[r2SCAN] BeP2 (#14), at 5 GPa: hole effective mass (harmonic mean over directions) = 0.406 m₀
[rev-vdW-DF2] Bi4ScY3O12 (#6): hole effective mass (harmonic mean over directions) = 1.406 m₀
[r2SCAN] rhodochrosite (MnCO3) (R-3c), -1% uniaxial strain along [0001] (remark: doubtful): hole effective mass (harmonic mean over directions) = 3.474 m₀
[r2SCAN] GaInZnSe3Te (#1), under uniaxial strain of +2.4% in the [100] direction, other dimensions fixed: hole effective mass (harmonic mean over directions) = 0.344 m₀, ΔE vs. the undeformed cell = 2.325 meV atom⁻¹, σ (uniaxial, tension positive) = 1.215 GPa